Computed values

| compound | case | theory | remark | result |
|---|---|---|---|---|
| the gas-phase dissociation SbHCl2⁺ (rearranged) → SbCl2 + H⁺ | - | ωB97M-V//ωB97X-D3(BJ) | not checked against measurements | reaction energy for dissociation at 0 K 6.95 eV |
| amorphous TiO<sub>2</sub> with 4.1 OH/nm² | reaction O-H* + MoO2Cl2 → O-MoO2Cl* + HCl at a full inhibitor layer of butylphosphonic acid (bound by BuPO3H2 + OH* → PC4H10O3* + H2O; 3.4 per nm²), slab cell with a surface area of 1.46 nm² | HSE06-D3(BJ)//r²SCAN+rVV10 | not checked against measurements; a higher saddle may lie on the way; an unconfirmed saddle; one patch of a glass that a learned potential made | ΔE<sub>TS</sub> (vs. separated reactants) 2.10 eV; transition-state energy relative to the adsorbed state 2.85 eV; change in transition-state energy on inhibition, inhibited minus uninhibited, most favourable site on each surface 3.16 eV |
| amorphous SiO2 with 4.1 OH per nm² | W(CO)6 adsorbed on a full inhibitor layer of (dimethylamino)trimethylsilane (bound by SiMe3(NMe2) + H* → SiC3H9* + C2H7N; 2.8 per nm²), 1.45 nm² cell, gas at 10 Pa | transition-state theory on ωB97M-V//r²SCAN+rVV10 | not checked against measurements; one patch of a glass that a learned potential made; the slab has a lower form; with estimated vibrations | log10 of the fractional coverage of physisorbed or chemisorbed intact molecules in equilibrium with the gas at 250 °C, not counting reactions -7.7 |
| dissociation of adsorbed SiCl<sub>2</sub>F<sub>2</sub> into adsorbed SiClF<sub>2</sub> and an adsorbed Cl atom on Si-terminated PtSi(011) (axes b < a < c) | - | rev-vdW-DF2 | not checked against measurements | ΔE<sub>rxn</sub> (species adsorbed separately) -1.33 eV |